Calculated properties

Compound; Space group; Case; Functional; Calculated electronic band gap [eV]
YHf₄Ru₅ (110) surface; P4/mmm, no. 123; 6.9 Å thick; hybrid DFT (HSE06); 0.00
Sr2ScZrO6; P21/c; -; hybrid DFT (HSE06); 0.00
KTlSe₃ (110) surface; Cmc2₁, no. 36; 6.0 Å thick; HISS+SOC; 2.59
RbInSeS; P2/m, no. 10; -; rSCAN; 1.83
RhPd (112̄0) surface; P3m1, no. 156; 8.1 Å thick; hybrid DFT (HSE06); 0.00
AgAl (001) surface; Fd3̄m, no. 227; 10.0 Å thick; HISS; 0.00
TaSn₂S₄Se₂; Cm, no. 8; -; rVV10; 0.00
Mn₂Fe₂CoPd₂Ni; Fmmm, no. 69; -; DFT-PBEsol; 0.00